Computed values

Formula & Symmetry & System & Functional & Remark & Result & experimental value \\
\hline
ScInN2 & R-3m & - & LDA & - & direction-averaged hole mass m$_{h}$ (harmonic mean) 0.407 mₑ & - \\
Si$_{4}$GeC$_{3}$ & P-43m, cubic & - & r²SCAN & - & formation energy referenced to the F-43m phases of SiC and SiGe 426.4 meV per atom & - \\
Sc$_{2}$Ta$_{2}$Al$_{3}$ & Cmmm, orthorhombic & - & PBEsol & - & unit-cell parameter a 5.230 Å; lattice parameter b 9.058 Å; c-axis length 5.265 Å & - \\
In$_{4}$AlGaP$_{4}$As$_{2}$ & Cm, monoclinic & - & revPBE & - & formation energy referenced to the Cm phases of In$_{2}$GaP$_{2}$As and In$_{2}$AlP$_{2}$As -2.711 meV per atom & - \\
LaYGeI$_{2}$ & R3m, rhombohedral & - & LDA & - & K$_{0}$ 28 GPa & - \\
SrLa2O4 & Cmcm & - & r²SCAN & - & formation energy per atom -3.4 eV atom⁻¹ & - \\
MgZn$_{2}$O$_{3}$ & P3m1, trigonal & substitutional Fe impurity at the Zn site (site 4 of 4), 25% Fe & BLYP & - & net spin magnetic moment per cell 4.094 μB; largest single-site spin moment (m$_{max}$) 3.626 μB & - \\
W2S3Se & Pmn21 & sheet, 3 layers & LDA & - & calculated band gap 0.6 eV & - \\
magnesium monoxide (MgO) & Fm-3m, cubic & substitutional Cl impurity at the O site, 1 in 16 & r²SCAN & doubtful: it includes the strain energy of another functional's geometry & substitutional energy 8.3 eV & - \\
HfZrSe$_{4}$ & P2$_{1}$/m, monoclinic & freestanding sheet, 2 layers & PBE & - & E$_{vac}$ − E$_{CBM}$ 5.2 eV & - \\
SnGe$_{4}$Si & P1, triclinic & substitutional As impurity at the Sn site, 1 in 6 & r²SCAN & doubtful: it includes the strain energy of another functional's geometry & substitutional energy 0.4 eV & - \\
Ga2PSb & P3m1 & (11-20) surface, 8.3 Å film & PBE & - & ionization potential (IP) 4.9 eV & - \\
sodium metabismuthate (NaBiO$_{3}$) & R-3c, rhombohedral & - & PBEsol & - & conduction-band effective mass 0.68 mₑ & - \\
CSi$_{9}$ & I-4m2, tetragonal & neutral Si-site vacancy (site 5 of 5), 50-atom cell & r²SCAN & - & electronic density of states near the Fermi level (within about 0.4 eV) 0.036 states/eV per atom & - \\
CdSnSb$_{2}$ & - & (11-20) slab, about 7 Å thick (on the ordered crystal's own axes), with As for the outermost Sb & PBE+D3(BJ) & doubtful: the k-mesh, or the interpolation on it, may be too coarse & electronic density of states near the Fermi level (within about 0.2 eV) 0.473 states/eV per atom & - \\
Ti2N2FBr & - & sheet & LDA & doubtful & ionization potential (IP) 6.8 eV & - \\
PdNiGeSi & P2$_{1}$/m, monoclinic & (010) face, 6.9 Å film & PBE & - & surface energy γ 1.3 J/m^2 & - \\
InGaTe$_{2}$ & R-3m, rhombohedral & - & optB88-vdW & - & electronic density of states near the Fermi level (within about 0.4 eV) 0.375 states/eV per atom & - \\
GaAlAsSb & P3m1, trigonal & (11-20) face, 4.2 Å film & PBE+D3(BJ) & - & ionization potential (IP) 5.2 eV & - \\
Mg3NF3 & Pm-3m & neutral F vacancy, 28-atom cell & AM05 & - & net spin magnetic moment per cell 0.999 μB; largest single-site spin moment (m$_{max}$) 0.031 μB & - \\
FePtNi & P3m1, trigonal & (11-20) face, 4.0 Å film & PBEsol & - & surface energy γ 2.4 J/m^2 & - \\
rock-salt YSb & Fm-3m & Si substituting for Sb, 1 in 16 & MACE-MPA-0 (machine-learned potential) & - & substitutional energy 1.4 eV & - \\
CrVS$_{4}$ & P-6m2, hexagonal & neutral Cr-on-vanadium antisite, 24-atom cell & LDA & - & electronic density of states near the Fermi level (within about 0.4 eV) 0.371 states/eV per atom; largest single-site spin moment (m$_{max}$) 0.004 μB & - \\
Hf$_{3}$Zr$_{2}$N$_{5}$ & C2/m, monoclinic & (100) face, 18.6 Å film & PBE & - & avg. NN distance r$_{NN}$ 2.200 Å; film thickness (nucleus to nucleus) 17.25 Å; shortest interatomic distance d$_{min}$ 2.034 Å & - \\
1T-hafnium(IV) sulfide & - & freestanding sheet, 1 layer & r2SCAN+rVV10 & doubtful: it includes the strain energy of another functional's geometry & formation energy per atom -1.8 eV atom⁻¹ & - \\
nickel orthotitanate (Ni$_{2}$TiO$_{4}$) & Fd-3m, cubic & substitutional Al impurity at the Ti site, 25% Al & PBEsol & - & unit-cell parameter a 8.215 Å; mean dopant-site bond length (CN = 4) 1.811 Å; relative variation of the volume per atom -1.879 % & - \\
SrCaAl4Si4 & P2/m & In substituting for Al (site 2 of 2), 25% In & PBE & - & electronic density of states near the Fermi level (within about 0.4 eV) 0.136 states/eV per atom & - \\
Ti$_{2}$N$_{2}$O & Cc, monoclinic & substitutional C impurity at the N site (site 1 of 2), 25% C & PBEsol & - & net spin magnetic moment per cell 0.965 μB; largest single-site spin moment (m$_{max}$) 0.255 μB & - \\
Zr$_{3}$NbC$_{4}$ & R-3m, rhombohedral & - & r²SCAN & doubtful: it includes the strain energy of another functional's geometry & formation energy per atom -1.0 eV atom⁻¹ & - \\
GeBiSbTe4 & R3m & two-dimensional (2D) nanosheet, 1-layer slab & rev-vdW-DF2 & - & calculated band gap 0.4 eV & bulk GeBiSbTe4 (trigonal, R-3m): band gap 0.2 eV \\
Mn$_{2}$BiAs & P-6m2, hexagonal & (11-20) face, 5.7 Å film & PBEsol & - & electronic density of states near the Fermi level (within about 0.2 eV) 0.643 states/eV per atom; spin polarisation of the electronic states near the Fermi level -4.76 %; largest single-site spin moment (m$_{max}$) 3.265 μB & - \\
Cd4MnS5 & Cm & - & PBEsol & - & unit-cell parameter a 7.065 Å; lattice parameter b 4.079 Å; c-axis length 16.74 Å & - \\